DFT results

Crystal; Symmetry; System; Method; Remark; Result
the gas-phase reaction Mo(OiPr)6 → Mo(OH)(OiPr)5 + propene; -; -; transition-state theory on PBE0-D3(BJ); not checked against measurements; "log10 of the HPL rate constant k∞ in s⁻¹ at 200 °C -11.7; log10 of the HPL rate constant k∞ in s⁻¹ at 300 °C -7.3; log10 of the HPL rate constant k∞ in s⁻¹ at 400 °C -4.1"
Au; Fm-3m, no. 225; gallium replacing gold at the intrinsic stacking fault on the (111) plane; PBEsol on rescaled r²SCAN geometries (VASP); not checked against measurements; ΔE_seg (site adjacent to the fault plane, nearest position, negative = segregation favored) -0.065 eV
hexagonal B2Hf; -; r2SCAN-optimized geometry; LAK; -; "G/A (ballistic) across (0001) 0.333 ×10¹⁵ S/m²; G/A (ballistic) across (10-10) 0.356 ×10¹⁵ S/m²; G/A (ballistic) across (11-20) 0.358 ×10¹⁵ S/m²; G/A (ballistic) across (10-11) 0.356 ×10¹⁵ S/m²"
hydrogen interstitial in low-density a-InGaZnO4 with a density of 5.24 g cm⁻³; -; sample #3, 168 atoms; HISS; "a learned potential made the glass; not checked against measurements"; "depth of the (+1/-1) level below the conduction band edge with each charge state at its most stable site and only the hydride counted at -1 -0.43 eV; E_C − ε(+1/-1) with each charge state at its lowest-energy site 0.09 eV"
bare (100) face of TiN; -; "reaction GaMe3 → C3H8Ga* + H* (by C-H scission, with the H going to the surface's N; GaMe3 = trimethylgallium), in-plane cell area 1.16 nm², pressure of the gas 10 Pa"; transition-state theory on r²SCAN+rVV10; "this method missed its lab check on sticking probabilities; with estimated vibrations"; "log10(A / s⁻¹) for the reaction from the adsorbed state at 250 °C 13.4; common logarithm of the forward reaction rate coefficient (per second, from the adsorbed state) at 250 °C 0.9"
H-terminated Si(100)-(2×1) (one H per dimer atom); -; "surface Si atom (bonded to H and 2 Si, and to Sn of the adsorbate; 0.1 Å above the adsorbate-free surface's top heavy atom) beside reacted Sn(NMe2)4 (split into C6H18N3Sn (on Si) and C2H6N (on Si)), surface coverage 0.85 nm⁻²"; HSE06 ΔSCF on r²SCAN+rVV10 geometries; "its lab check passed, but had no case like this; other products may be lower"; "Si 2p3/2 core ionization energy (relative to the vacuum level of the surface with no adsorbate, calibrated using one experimental peak) 104.24 eV; ΔE_B(Si 2p3/2) relative to the substrate line 0.33 eV"
wurtzite GaN; -; iridium substitutional on gallium (Ir_{Ga}), spin magnetic moments of 0 and 1 μB in charge states +2 and +1, respectively; HSE06 + one-dimensional multiphonon theory; such values missed their lab check badly, and real capture can be far faster; "direct multiphonon hole capture cross-section at 300 K, charge state +1 3e-19 cm²; direct multiphonon hole capture cross-section at 150 K, charge state +1 2.8e-20 cm²; direct multiphonon hole capture cross-section at 450 K, charge state +1 1.4e-18 cm²; hole capture coefficient C_p at 300 K by direct multiphonon capture, initial charge state +1 3.1e-12 cm³/s; activation energy of the hole capture cross section near 300 K for charge state +1 0.10 eV"
alpha-quartz O2Si; P3221, no. 154; silicon self-interstitial (Si_{i}), net magnetization 0 μB (q = +2), 1 μB (q = +1), metastable geometry for q = +1; DFT (r2SCAN); such values missed their lab check; "ΔE_rel at q = +2, initial geometry q = +1 1.25 eV; ΔE_rel at q = +1, initial geometry q = +2 1.81 eV"
the gas-phase reaction Fe(iPr-amd)3 + H2O → Fe(OH)(iPr-amd)2 + HiPr-amd; -; iPr-amd: N,N'-diisopropylacetamidinato; ωB97M(2)//PBE0-D3(BJ); "not checked against measurements; a ground state's spin is unsure"; reaction enthalpy change, ΔH_rxn (298 K) 19.3 kJ/mol
unmodified molybdenum (110); -; ordered monolayer of the phosphonic acid C6H7O3P (R-PO(OH)2 → RPO3H* + ½ H2, R = phenyl), surface density 3.58 molecules per nm², 1 in each cell; r²SCAN+rVV10 on rev-vdW-DF2 geometries; "this kind of calculation missed its lab check; such changes were mostly too negative"; WF shift vs. uncoated substrate -2.00 eV
bare C54-TiSi2(001); -; "C atom (bonded to 2 H and 2 C; one of 2 alike) of intact adsorbed BuSH, coverage 0.64 per nm²"; PBEsol ΔSCF on r²SCAN+rVV10 geometries; "its lab check passed, but had no case like this; the thin slab distorts; the surface is metastable, as it has a lower form; the hole is probably overscreened in this small cell"; C 1s core-level binding energy relative to E_F (calibrated against one experimental peak) 285.71 eV
single N adatom on clean AlN(10-10); -; -; r²SCAN+rVV10; "this method missed its lab check on barriers; assumes that the spin changes freely along the path"; lowest hopping diffusion barrier 1.651 eV
the gas-phase dissociative electron attachment e⁻ + OsH4 → OsH3⁻ + H; -; -; r²SCAN-D4//ωB97X-D3(BJ); "not checked against measurements; a ground state's spin is unsure"; thermochemical threshold at 0 K 1.97 eV
α-Al2O3; -; carbon substitutional on oxygen (C_{O}), charge +2, atom: Al with 5 O at 1.78 to 2.01 Å and 1 C at 2.06 Å, 2.0 Å from the defect; DFT (r2SCAN); -; "net Bader charge on Al in the ground state 2.48 e; change in Al Bader charge relative to the perfect crystal -0.03 e"
the reaction SiO* → O* + Si* on W(110); -; -; r²SCAN+rVV10//rev-vdW-DF2; the same calculation in rev-vdW-DF2 missed its lab check; "forward barrier E_a,fwd, referenced to the adsorbed reactant 0.09 eV; apparent activation energy relative to the gas-phase reactant -3.84 eV"
Co segregated at the fcc Ir Σ5 (210)[001] symmetric tilt GB; -; replacing Ir, 1.21 solute atoms per nm²; DFT (r2SCAN); -; "minimum Co–Ir separation 2.36 angstrom; net Bader charge of the Co solute atom 0.57 e; expansion normal to the boundary relative to the clean boundary -0.04 angstrom; Co impurity moment 1.99 μB"
m-ZrO2 (110) slab in vacuum (P21/c, 8 cation layers); -; 1 NH3 adsorbed on each surface per 39 Å² cell; r²SCAN+rVV10; not checked against measurements; "surface energy σ (mean of both faces, relative to the crystal and free NH3 at 0 K) 1.08 J m-2; total energy referenced to the bulk monoclinic (P21/c) crystal and isolated NH3 molecules at T = 0 K 326.1 meV per cation; mean NH3 uptake energy per molecule, relative to the adsorbate-free film (negative if downhill) -1.508 eV"
Pt; Fm-3m, no. 225; unsupported 0.68-nm-thick nanosheet with (111) faces, made, number of atomic layers N = 3; RPBE on rescaled PBEsol geometries; this method missed its lab check on elements' work functions; work function Φ 5.64 eV
gaseous HfEt(NMe2)3; -; name: tris(dimethylamido)(ethyl)hafnium; ωB97X-D3(BJ); -; ZPVE 8.424 eV
Zr-Au-Ga compound ZrAuGa; P-6m2, no. 187; r2SCAN-optimized geometry; r²SCAN with spin–orbit coupling; -; "product of bulk resistivity and electron mean free path for current along a, with constant mean free path 44.0 ×10⁻¹⁶ Ω m²; ρ₀λ product along c (constant mean free path approximation) 38.0 ×10⁻¹⁶ Ω m²; ρλ product (constant mean free path, from the direction-averaged conductivity) 41.8 ×10⁻¹⁶ Ω m²"
β-Si3N4; P63/m; Sb on N's site, charge +1, spin 1/2, on the N site with 3 Si at a mean 1.74 Å, about Cs symmetry, nucleus: Sb with 3 Si at 2.41 to 2.61 Å and 2 N at 2.69 Å, part of the defect and with the most spin; hybrid DFT (HSE06); this charge is never the stable one; f-orbital spin population in the atom's PAW sphere 0.001 electrons
gaseous HfCl3(OPh); -; name: trichloro(phenoxo)hafnium; ωB97X-D3(BJ); -; "r(Hf-Cl) (center to ligand) 2.333 angstrom; Hf–O separation 1.888 angstrom; Cl–Hf–Cl interatomic angle 110 degrees; Cl–Hf–O angle 109 degrees"
dissociation of adsorbed CH3C(O)CHCHCHC into adsorbed CH3C(O)CHCCHC and H on Ru(0001); -; -; rev-vdW-DF2; not checked against measurements; ΔE_r (each adsorbed species calculated separately) -0.26 eV
gas-phase dissociative ionization e⁻ + AlHMe → AlH⁺ + CH3 + 2 e⁻; -; -; CCSD(T)//ωB97X-D3(BJ); not checked against measurements; thermochemical threshold at 0 K 10.20 eV
polar orthorhombic HfO2; Pca21, no. 29; carbon substitutional on oxygen paired with a titanium substitutional on hafnium (C_{O}–Ti_{Hf}), charge state -2, 4-fold coordinated O site, C1 symmetry; HSE06 at r²SCAN's lattice; -; C–Ti bond length at the defect 1.842 angstrom
bixbyite In2O3; Ia-3; interstitial F next to interstitial F, charge -1, spin 1/2, about C1 symmetry, nucleus: F with 2 In at 2.12 to 2.16 Å and 1 O at 2.31 Å, part of the defect, 2.31 Å from the atom with the most spin; hybrid DFT (HSE06); in a test radical the isotropic part was over 25% off the all-electron value; "a_iso(¹⁹F) 110 MHz; ¹⁹F axial hyperfine parameter (A∥ − a_iso)/2 117 MHz"
gaseous CoCl2(AsH3); -; name: (arsine)dichlorocobalt; PBE0-D3(BJ)//ωB97X-D3(BJ); not checked against measurements; "vertical IP 9.22 eV; vertical first electron affinity 1.82 eV; adiabatic electron affinity 2.00 eV; VDE (anion) 2.23 eV"
single gas-phase pair of neutral He atoms; -; lowest state found, referenced to the free atoms; scalar-relativistic Hartree-Fock; the same calculation in r2SCAN missed its lab check on noble gases' repulsion below 80 eV; "pair potential V(r) at r = 1.2 Å 1.851 eV; pair potential V(r) at r = 1.3 Å 1.227 eV; pair potential V(r) at r = 1.4 Å 0.810 eV; pair potential V(r) at r = 1.5 Å 0.533 eV; pair potential V(r) at r = 1.6 Å 0.349 eV; pair potential V(r) at r = 1.8 Å 0.148 eV"
SiH4/NiSi(111) adsorption system (Ni/Si-terminated, precovered with 2.6 Si atoms nm⁻²); -; cell cross-section 1.16 nm^2; RPBE//rev-vdW-DF2; the same calculation in rev-vdW-DF2 missed its lab check on clean surfaces; "E_ad (negative = bound) 0.11 eV; adsorption energy difference from the bare surface (positive if weaker) -0.02 eV"
single Sb atom adsorbed on monolayer MoS2; -; -; r²SCAN+rVV10; -; "nearest-neighbor S distance at the lowest-energy site 2.39 angstrom; adsorption height at the most stable site, measured from the clean surface's topmost atom 2.38 angstrom; Bader charge in the most favourable adsorption site 0.29 e; magnitude of the adatom's Hirshfeld magnetic moment (spin only) at the lowest-energy site 0.86 μB"
pair of neutral H and Os atoms in vacuum; -; lowest state found, referenced to the free atoms; scalar-relativistic ωB97M-V; "not checked against measurements; lacks spin-orbit coupling, which matters here"; "pair potential V(r) at r = 0.45 Å 179.6 eV; pair potential V(r) at r = 0.5 Å 131.4 eV; pair potential V(r) at r = 0.6 Å 72.41 eV; pair potential V(r) at r = 0.7 Å 40.87 eV; pair potential V(r) at r = 0.8 Å 23.07 eV; pair potential V(r) at r = 0.9 Å 12.54 eV"
electron-impact cracking of AlCl2(NH3) gas to AlCl2⁺ + NH3 + 2e⁻; -; -; CCSD(T)//ωB97X-D3(BJ); not checked against measurements; thermochemical threshold at 0 K 9.00 eV